TaIr7 (#225)
functional: PBEsol
ΔHf: -0.3 eV per atom

Sc2SbTe (#166)
functional: RPA@r²SCAN
ΔHf: -1.2 eV per atom

HfV3O6 (#148)
functional: HSE06
remark: doubtful: it includes the strain energy of another functional's geometry
ΔHf: -2.8 eV per atom

CoCuO4 (Cmmm)
functional: LDA
remark: doubtful: it includes the strain energy of another functional's geometry
ΔHf: -1.0 eV per atom

Fe5Co4Si3 (#44)
functional: HSE06
ΔHf: -0.4 eV per atom

VMn4Mo5 (#123)
functional: LDA
remark: doubtful: it includes the strain energy of another functional's geometry
ΔHf: 0.1 eV per atom

TaWCo4Al2 (#123)
functional: WC
remark: doubtful: it includes the strain energy of another functional's geometry
ΔHf: -0.3 eV per atom

MoAgCl6 (R-3)
functional: AM05
remark: doubtful: it includes the strain energy of another functional's geometry
ΔHf: -0.9 eV per atom

ordered Zr0.5Ti0.5Te3 (#2)
functional: SevenNet-0 (machine-learned potential)
remark: doubtful: it includes the strain energy of another functional's geometry
ΔHf: -0.6 eV per atom

famatinite-type In3GaAs4 (I-42m)
functional: BEEF-vdW
ΔHf: -0.2 eV per atom

TlLiHgTe2 (I-4m2)
functional: LDA
ΔHf: -0.4 eV per atom

Ba6Zn2AgIn3 (#71)
functional: PET-OMat-S (machine-learned potential)
ΔHf: -0.3 eV per atom